Computed values

A Li atom occupying a Zn lattice site in tetragonal Rh4ZnGe2 [P4/mmm] (1 out of 4) was studied in DFT-PBEsol, where its substitution energy equals -0.3 eV.